{"compound": "Al₃Ni₂", "space_group": "#164", "system": "Fe at the Al position, energetically preferred site among the inequivalent ones", "method": "RPBE on r2SCAN geometries", "remark": "not checked against measurements", "Fe impurity formation energy, referenced to bulk Fe and bulk Al [eV]": 1.64}
{"compound": "Cu", "space_group": "#225", "system": "unsupported (100) film with a thickness of 1.07 nm, made, 6 atomic planes, ordered array of 7.8 N adatoms per nm² on the upper surface", "method": "r²SCAN", "remark": "the adsorbed layer is unstable against desorbing as molecules", "adsorption height of N relative to the highest film atom [Å]": 0.23, "d_min(N_ads–Cu) [Å]": 1.80}
{"compound": "HfO₄Si", "space_group": "#141", "system": "Mn interstitial defect", "method": "r2SCAN with HSE06 band edges", "remark": "a lower state may be missing; less sure for a partly filled d or f shell; a charge may not be stable; the host's gap may be too narrow", "(+/0) CTL above the VBM [eV]": 5.57, "(+/0) CTL below the CBM [eV]": 1.68, "(0/-) CTL above the VBM [eV]": 5.75, "(0/-) CTL below the CBM [eV]": 1.49, "(-/2-) CTL above the VBM [eV]": 5.95, "(-/2-) CTL below the CBM [eV]": 1.29}
{"compound": "formation of Ni(SiHCl₂)Cl from NiCl₂ and SiHCl via gas-phase insertion", "method": "ωB97M-V//ωB97X-D3(BJ)", "remark": "this method missed its lab check on transition metals' reaction enthalpies; an atom bridges the metal and another atom in the product", "ΔH_rxn at 298 K [kJ mol⁻¹]": -179.0, "molar Gibbs energy change on reaction at 100 °C and a pressure of 1 bar [kJ mol⁻¹]": -119.9, "molar Gibbs energy change on reaction at 200 °C and a pressure of 1 bar [kJ mol⁻¹]": -104.0, "molar Gibbs energy change on reaction at 300 °C and a pressure of 1 bar [kJ mol⁻¹]": -88.3, "molar Gibbs energy change on reaction at 400 °C and a pressure of 1 bar [kJ mol⁻¹]": -72.7}